Within hybrid DFT (HSE06), a neutral missing Te atom (site 1 of 2) in Pb3SSeTe [P3m1, No. 156] (36-atom supercell, referenced to the pure elements) (remark: doubtful: it includes the strain energy of another functional's geometry) is found to have an E_form of 2.13 eV.
Rb2SrZn2Se3S [Cm, No. 8] was studied in MACE-MPA-0 (machine-learned potential), where its cell volume per atom equals 30.0 Å³ per atom.
The (101) surface of Rh2NiGa3 [P4/mmm] (11.3 Å film) was studied in DFT (r2SCAN), where its surface formation energy equals 1.89 J m-2.
WRu2Ni [P4/mmm, No. 123] was studied in r²SCAN+rVV10, where its mean density of states in a window of roughly ±0.4 eV centred on EF equals 0.630 states/eV per atom.